Compound; Symmetry; Method; Calculated band gap [eV]
Cs3Ce3ThTe8; R-3m; r²SCAN+rVV10; 0.97
Sr2PdSn2O8; C2/m; HSE; 3.83
Ba3LaPt2O9; C2/c; r²SCAN; 0.00
CaLa2GeO6; R-3; r²SCAN; 4.84
ZrGa2Al3; C2/c; r²SCAN; 0.00
Ca2SiO4; C2/c; HSE; 6.00
C3H3InO6; P6_3; HSE; 6.80
NaLi2BiBr6; R3; HSE; 4.15